Calculated properties

With r2SCAN+rVV10, we obtain for H-terminated Ge(111) (one H per top Ge) with 21.7 O per nm² adsorbed (surface area of 1.25 nm² per cell) (remark: a rebuilt layer, which a real surface needn't reach; this method missed its lab check on level shifts) a HOMO level of the slab's upper half relative to vacuum of -6.31 eV and a CBM of the slab's upper half vs. vacuum of -5.07 eV.
With r2SCAN+rVV10, we obtain for amorphous Si2N2O with 1.7 NH2, 3.4 OH and 3.4 NH per nm², after replacing 3.4 OH per nm² by Br (1.18 nm² cell) (remark: one patch of a glass that a learned potential made; the starting surface has a lower form) a HOMO level of the slab's upper half relative to vacuum of -6.17 eV and a CBM of the slab's upper half vs. vacuum of -1.14 eV.
Calculations on F-substituted rutile GeO2(110) (initially bare, 0.9 O/nm² replaced, 2 F per O) (surface area of 1.07 nm² per cell) with HSE06//r2SCAN+rVV10 (remark: sensitive to the slab's thickness) yield a HOMO level of the slab's upper half relative to vacuum of -9.40 eV and a CBM of the slab's upper half vs. vacuum of -5.85 eV.
With r2SCAN+rVV10, we obtain for Si(111), with one F on each top Si atom, after adsorbing 10.4 F per nm² (1.15 nm² cell) (remark: a rebuilt layer, which a real surface needn't reach; this method missed its lab check on level shifts) a HOMO level of the slab's upper half relative to vacuum of -6.72 eV and a CBM of the slab's upper half vs. vacuum of -5.42 eV.